reactant adduct in the vapor-phase protolysis step InF2I + HI → InFI2 + HF, calculated as a singlet; r²SCAN-D4//ωB97X-D3(BJ) (remark: not checked against measurements); enthalpy at 298 K relative to the separated reactants: -41.6 kJ/mol
the product complex of the gas-phase ligand exchange Co(acac)2 + SiH(CH3)3 → CoH(acac) + Si(CH3)3(OC(CH3)(CHC(CH3)(O))), quartet; acac: acetylacetonate; r²SCAN-D4//ωB97X-D3(BJ) (remark: not checked against measurements); enthalpy at 298 K relative to the separated reactants: 54.3 kJ/mol
NbCl4···GeH3Cl product complex formed by gas-phase abstraction from NbCl5 by GeH3, S = 1/2; r²SCAN-D4//ωB97X-D3(BJ) (remark: not checked against measurements); enthalpy at 298 K relative to the separated reactants: -117.7 kJ/mol
intermediate of the gas-phase ligand exchange Sc(N(CH3)2)3 + Al(CH3)3 → Sc(N(CH3)2)2(CH3) + Al(N(CH3)2)(CH3)2, singlet state, old and new bonds both present; r²SCAN-D4//ωB97X-D3(BJ) (remark: not checked against measurements); enthalpy at 298 K relative to the separated reactants: -194.6 kJ/mol
reactant adduct in the vapor-phase protolysis step Sn(NH2)2Cl2 + NH3 → Sn(NH2)3Cl + HCl, calculated as a singlet; PW6B95-D3(BJ)//ωB97X-D3(BJ) (remark: not checked against measurements); enthalpy at 298 K relative to the separated reactants: -42.6 kJ/mol
the product complex of the gas-phase silylation Ni(EtCp)2 + SiH4 → Ni(EtCp)(SiH3) + EtCpH, triplet; EtCpH: 1-ethylcyclopentadiene; ωB97M-V//ωB97X-D3(BJ) (remark: not checked against measurements); enthalpy at 298 K relative to the separated reactants: 92.1 kJ/mol
reactant complex of the gas-phase abstraction Ru(CH2CHCHCH2)(PhEt) + O → Ru(cyclo[C(CHCH3)CHCHCHCHCH])(CH2CHCHCH2) + OH, triplet; PhEt: ethylbenzene; ωB97M-V//ωB97X-D3(BJ) (remark: not checked against measurements); enthalpy at 298 K relative to the separated reactants: -194.9 kJ/mol
product complex for the gas-phase ligand-exchange reaction Ta(CH3)F4 + Al(CH3)3 → Ta(CH3)2F3 + Al(CH3)2F, calculated as a singlet; ωB97M-V//ωB97X-D3(BJ) (remark: not checked against measurements); enthalpy at 298 K relative to the separated reactants: -124.2 kJ/mol
product complex of the gas-phase protolysis Hf(N(CH3)2)3Cp + CH3OH → Hf(N(CH3)2)2(CH3O)Cp + HN(CH3)2, calculated as a singlet; PW6B95-D3(BJ)//ωB97X-D3(BJ) (remark: not checked against measurements); enthalpy at 298 K relative to the separated reactants: -107.7 kJ/mol
product complex for the gas-phase ligand-exchange reaction InH2Cl + AlH3 → InH3 + AlH2Cl, calculated as a singlet; r²SCAN-D4//ωB97X-D3(BJ) (remark: not checked against measurements); enthalpy at 298 K relative to the separated reactants: -157.0 kJ/mol
reactant adduct in the vapor-phase protolysis step WBr3F2 + HF → WBr2F3 + HBr, S = 1/2; r²SCAN-D4//ωB97X-D3(BJ) (remark: not checked against measurements; strong spin-orbit coupling is left out); enthalpy at 298 K relative to the separated reactants: -50.2 kJ/mol
reactant complex of the gas-phase oxidative addition Ru(cymene) + HBr → RuH(cymene)Br, triplet; cymene: p-cymene; ωB97M-V//ωB97X-D3(BJ) (ωB97X-V for some structures) (remark: not checked against measurements); enthalpy at 298 K relative to the separated reactants: -56.0 kJ/mol
the reactant complex of the gas-phase abstraction Nb(CH3)3Cl2 + SiCl3 → Nb(CH3)3Cl + SiCl4, doublet; PW6B95-D3(BJ)//ωB97X-D3(BJ) (remark: not checked against measurements); enthalpy at 298 K relative to the separated reactants: -17.6 kJ/mol
gas-phase SnHCl···BH3 adduct formed prior to ligand exchange to SnH2 and BH2Cl, calculated as a singlet; PW6B95-D3(BJ)//ωB97X-D3(BJ) (remark: not checked against measurements); enthalpy at 298 K relative to the separated reactants: -156.6 kJ/mol
the reactant complex of the gas-phase oxidative addition Mo(C6H6)(CO)2 + HI → MoH(C6H6)I(CO)2, singlet; r²SCAN-D4//ωB97X-D3(BJ) (remark: not checked against measurements); enthalpy at 298 K relative to the separated reactants: -83.8 kJ/mol
intermediate of the gas-phase ligand exchange Ni(Me-amd)2 + BH3 → NiH(Me-amd) + BH2N(C(CH3)(NCH3))(CH3), singlet, with both the old and the new bonds; Me-amd: N,N'-dimethylacetamidinate; PW6B95-D3(BJ)//ωB97X-D3(BJ) (remark: not checked against measurements; spin-contaminated); enthalpy at 298 K relative to the separated reactants: -221.6 kJ/mol